| Formula | Space group | Theory | Result |
|---|---|---|---|
| cesium molybdenum nitride Cs3Mo2N5 | I41 | r2SCAN | incompressibility 36 GPa |
| cadmium beryllium telluride Cd4BeTe5 | Imm2 | r2SCAN+rVV10 | incompressibility 45 GPa |
| yttrium scandium vanadium oxide YScV2O8 | I-4m2 | HSE06 | calculated band gap 4.31 eV |
| KYSiS4(001) surface | P21 | r2SCAN | E_surf 0.18 J m⁻² |